RbK2ZnCl5 (I4/mcm) was studied in r2SCAN + spin-orbit coupling, where its energy separation of the spin-split valence bands equals 0.00 meV, its valence-band spin-splitting strength α$_v$ equals 0.00 eV Å, its conduction-band spin splitting Δ$_c$ equals 0.00 meV and its conduction-band spin-splitting coefficient α equals 0.00 eV Å. orthorhombic CaK$_2$RbI$_5$ (Immm, orthorhombic) was studied in r2SCAN + spin-orbit coupling, where its energy separation of the spin-split valence bands equals 0.00 meV, its valence-band spin-splitting strength α$_v$ equals 0.00 eV Å, its conduction-band spin splitting Δ$_c$ equals 0.00 meV and its conduction-band spin-splitting coefficient α equals 0.00 eV Å. Within r2SCAN + spin-orbit coupling, triclinic TlFrS$_4$ (P1, triclinic) is found to have an energy separation of the spin-split valence bands of 43 meV and a conduction-band spin splitting Δ$_c$ of 230 meV. Within r2SCAN + spin-orbit coupling, triclinic C$_{18}$H$_8$BrClF$_2$O$_3$ (P$\bar{1}$, triclinic) is found to have an energy separation of the spin-split valence bands of 0.00 meV, a valence-band spin-splitting strength α$_v$ of 0.00 eV Å, a conduction-band spin splitting Δ$_c$ of 0.00 meV and a conduction-band spin-splitting coefficient α of 0.00 eV Å. KNi2Se3 (R-3m) was studied in r2SCAN + spin-orbit coupling, where its energy separation of the spin-split valence bands equals 0.00 meV, its valence-band spin-splitting strength α$_v$ equals 0.00 eV Å, its conduction-band spin splitting Δ$_c$ equals 0.00 meV and its conduction-band spin-splitting coefficient α equals 0.00 eV Å. Within r2SCAN + spin-orbit coupling, orthorhombic tungsten difluoride dioxide (WO$_2$F$_2$) (Pmc2$_1$, orthorhombic) is found to have an energy separation of the spin-split valence bands of 0.00 meV, a conduction-band spin splitting Δ$_c$ of 120 meV and a conduction-band spin-splitting coefficient α of 0.74 eV Å. orthorhombic RuK$_2$ONBr$_5$ (Pnma, orthorhombic) was studied in r2SCAN + spin-orbit coupling, where its energy separation of the spin-split valence bands equals 0.00 meV, its valence-band spin-splitting strength α$_v$ equals 0.00 eV Å, its conduction-band spin splitting Δ$_c$ equals 0.00 meV and its conduction-band spin-splitting coefficient α equals 0.00 eV Å. Within r2SCAN + spin-orbit coupling, cubic BaTaF7 (Pa-3) is found to have an energy separation of the spin-split valence bands of 0.00 meV, a valence-band spin-splitting strength α$_v$ of 0.00 eV Å, a conduction-band spin splitting Δ$_c$ of 0.00 meV and a conduction-band spin-splitting coefficient α of 0.00 eV Å. monoclinic CdTeAt (C2/m, monoclinic) was studied in r2SCAN + spin-orbit coupling, where its energy separation of the spin-split valence bands equals 0.00 meV, its valence-band spin-splitting strength α$_v$ equals 0.00 eV Å, its conduction-band spin splitting Δ$_c$ equals 0.00 meV and its conduction-band spin-splitting coefficient α equals 0.00 eV Å. LaAgSe2 (P21/c) was studied in r2SCAN + spin-orbit coupling, where its energy separation of the spin-split valence bands equals 0.00 meV, its valence-band spin-splitting strength α$_v$ equals 0.00 eV Å, its conduction-band spin splitting Δ$_c$ equals 0.00 meV and its conduction-band spin-splitting coefficient α equals 0.00 eV Å. cubic UCeRb$_2$O$_6$ (Fm$\bar{3}$m, cubic) was studied in r2SCAN + spin-orbit coupling, where its energy separation of the spin-split valence bands equals 0.00 meV, its valence-band spin-splitting strength α$_v$ equals 0.00 eV Å, its conduction-band spin splitting Δ$_c$ equals 0.00 meV and its conduction-band spin-splitting coefficient α equals 0.00 eV Å. Within r2SCAN + spin-orbit coupling, SrAt2 (P-3m1) is found to have an energy separation of the spin-split valence bands of 0.00 meV, a valence-band spin-splitting strength α$_v$ of 0.00 eV Å, a conduction-band spin splitting Δ$_c$ of 0.00 meV and a conduction-band spin-splitting coefficient α of 0.00 eV Å. Within r2SCAN + spin-orbit coupling, trigonal Ta$_2$YK$_3$O$_8$ (P$\bar{3}$m1, trigonal) is found to have an energy separation of the spin-split valence bands of 0.00 meV, a valence-band spin-splitting strength α$_v$ of 0.00 eV Å, a conduction-band spin splitting Δ$_c$ of 0.00 meV and a conduction-band spin-splitting coefficient α of 0.00 eV Å. Within r2SCAN + spin-orbit coupling, Zn3TeO6 (R-3) is found to have an energy separation of the spin-split valence bands of 0.00 meV, a valence-band spin-splitting strength α$_v$ of 0.00 eV Å, a conduction-band spin splitting Δ$_c$ of 0.00 meV and a conduction-band spin-splitting coefficient α of 0.00 eV Å. Within r2SCAN + spin-orbit coupling, InGaSe3 (Cmc21) is found to have an energy separation of the spin-split valence bands of 73 meV, a conduction-band spin splitting Δ$_c$ of 0.00 meV and a conduction-band spin-splitting coefficient α of 0.10 eV Å. Within r2SCAN + spin-orbit coupling, monoclinic Ba$_3$Si$_2$As$_4$ (C2/c, monoclinic) is found to have an energy separation of the spin-split valence bands of 0.00 meV, a valence-band spin-splitting strength α$_v$ of 0.00 eV Å, a conduction-band spin splitting Δ$_c$ of 0.00 meV and a conduction-band spin-splitting coefficient α of 0.00 eV Å. Within r2SCAN + spin-orbit coupling, orthorhombic Fr$_2$SiP$_2$ (Ibam, orthorhombic) is found to have an energy separation of the spin-split valence bands of 0.00 meV, a valence-band spin-splitting strength α$_v$ of 0.00 eV Å, a conduction-band spin splitting Δ$_c$ of 0.00 meV and a conduction-band spin-splitting coefficient α of 0.00 eV Å. Within r2SCAN + spin-orbit coupling, LiPtInO4 (Imma) is found to have an energy separation of the spin-split valence bands of 0.00 meV, a valence-band spin-splitting strength α$_v$ of 0.00 eV Å, a conduction-band spin splitting Δ$_c$ of 0.00 meV and a conduction-band spin-splitting coefficient α of 0.00 eV Å. trigonal PtLiIO$_6$ (P$\bar{3}$1c, trigonal) was studied in r2SCAN + spin-orbit coupling, where its energy separation of the spin-split valence bands equals 0.00 meV, its valence-band spin-splitting strength α$_v$ equals 0.00 eV Å, its conduction-band spin splitting Δ$_c$ equals 0.00 meV and its conduction-band spin-splitting coefficient α equals 0.00 eV Å. Within r2SCAN + spin-orbit coupling, orthorhombic SnZn$_2$SiN$_4$ (Pmn2$_1$, orthorhombic) is found to have an energy separation of the spin-split valence bands of 0.00 meV and a conduction-band spin splitting Δ$_c$ of 0.00 meV. triclinic C$_{15}$H$_{13}$Br$_2$ClN$_2$O$_3$ (P$\bar{1}$, triclinic) was studied in r2SCAN + spin-orbit coupling, where its energy separation of the spin-split valence bands equals 0.00 meV, its valence-band spin-splitting strength α$_v$ equals 0.00 eV Å, its conduction-band spin splitting Δ$_c$ equals 0.00 meV and its conduction-band spin-splitting coefficient α equals 0.00 eV Å. trigonal Al$_2$Rb$_2$As$_2$O$_7$ (P$\bar{3}$m1, trigonal) was studied in r2SCAN + spin-orbit coupling, where its energy separation of the spin-split valence bands equals 0.00 meV, its valence-band spin-splitting strength α$_v$ equals 0.00 eV Å, its conduction-band spin splitting Δ$_c$ equals 0.00 meV and its conduction-band spin-splitting coefficient α equals 0.00 eV Å. Within r2SCAN + spin-orbit coupling, AlSb2Se2Cl4 (P-1) is found to have an energy separation of the spin-split valence bands of 0.00 meV, a valence-band spin-splitting strength α$_v$ of 0.00 eV Å, a conduction-band spin splitting Δ$_c$ of 0.00 meV and a conduction-band spin-splitting coefficient α of 0.00 eV Å. trigonal Zn$_2$K$_3$RbH$_8$ (P$\bar{3}$m1, trigonal) was studied in r2SCAN + spin-orbit coupling, where its energy separation of the spin-split valence bands equals 0.00 meV, its valence-band spin-splitting strength α$_v$ equals 0.00 eV Å, its conduction-band spin splitting Δ$_c$ equals 0.00 meV and its conduction-band spin-splitting coefficient α equals 0.00 eV Å. orthorhombic V$_2$Ni$_3$S$_8$ (Pbam, orthorhombic) was studied in r2SCAN + spin-orbit coupling, where its energy separation of the spin-split valence bands equals 0.00 meV, its valence-band spin-splitting strength α$_v$ equals 0.00 eV Å, its conduction-band spin splitting Δ$_c$ equals 0.00 meV and its conduction-band spin-splitting coefficient α equals 0.00 eV Å. trigonal Cr$_2$MgRaO$_8$ (P$\bar{3}$m1, trigonal) was studied in r2SCAN + spin-orbit coupling, where its energy separation of the spin-split valence bands equals 0.00 meV, its valence-band spin-splitting strength α$_v$ equals 0.00 eV Å, its conduction-band spin splitting Δ$_c$ equals 0.00 meV and its conduction-band spin-splitting coefficient α equals 0.00 eV Å. Cs2IBr (R-3m) was studied in r2SCAN + spin-orbit coupling, where its energy separation of the spin-split valence bands equals 0.00 meV, its valence-band spin-splitting strength α$_v$ equals 0.00 eV Å, its conduction-band spin splitting Δ$_c$ equals 0.00 meV and its conduction-band spin-splitting coefficient α equals 0.00 eV Å. monoclinic NaGeAsSe$_3$ (P2$_1$/m, monoclinic) was studied in r2SCAN + spin-orbit coupling, where its energy separation of the spin-split valence bands equals 0.00 meV, its valence-band spin-splitting strength α$_v$ equals 0.00 eV Å, its conduction-band spin splitting Δ$_c$ equals 0.00 meV and its conduction-band spin-splitting coefficient α equals 0.00 eV Å. CsKMgBr4 (P21/m) was studied in r2SCAN + spin-orbit coupling, where its energy separation of the spin-split valence bands equals 0.00 meV, its valence-band spin-splitting strength α$_v$ equals 0.00 eV Å, its conduction-band spin splitting Δ$_c$ equals 0.00 meV and its conduction-band spin-splitting coefficient α equals 0.00 eV Å. Within r2SCAN + spin-orbit coupling, SnRuTe (P21/c) is found to have an energy separation of the spin-split valence bands of 0.00 meV, a valence-band spin-splitting strength α$_v$ of 0.00 eV Å, a conduction-band spin splitting Δ$_c$ of 0.00 meV and a conduction-band spin-splitting coefficient α of 0.00 eV Å. tetragonal PbCaLi$_2$F$_8$ (I$\bar{4}$, tetragonal) was studied in r2SCAN + spin-orbit coupling, where its energy separation of the spin-split valence bands equals 3 meV and its conduction-band spin splitting Δ$_c$ equals 0.00 meV. orthorhombic RuLaH$_5$ (Immm, orthorhombic) was studied in r2SCAN + spin-orbit coupling, where its energy separation of the spin-split valence bands equals 0.00 meV, its valence-band spin-splitting strength α$_v$ equals 0.00 eV Å, its conduction-band spin splitting Δ$_c$ equals 0.00 meV and its conduction-band spin-splitting coefficient α equals 0.00 eV Å.